* monoclinic Sn₃Ge₃Si₂ (space group Pm, monoclinic), substitutional aluminum on the tin site (Al_Sn) (next to 3 Ge and 1 Sn), 1 out of 12: r2SCAN substitutional energy 0.05 eV
* orthorhombic Hf₂TaGe₆ (space group C222, orthorhombic), neutral hafnium vacancy (V_Hf), 36-atom supercell: r2SCAN+SOC electronic DOS in a window of about ±0.4 eV centered on the Fermi energy 0.316 states/eV per atom
* orthorhombic Y₃GeC(100) slab (space group Cmcm, orthorhombic), thickness t = 7.4 Å: mBEEF electronic DOS in a window of about ±0.4 eV centered on the Fermi energy 0.492 states/eV per atom
* Ti2GaN (space group P63/mmc), Pb substituting for Ti, 6.25% Pb: optB88-vdW electronic DOS in a window of about ±0.4 eV centered on the Fermi energy 0.463 states/eV per atom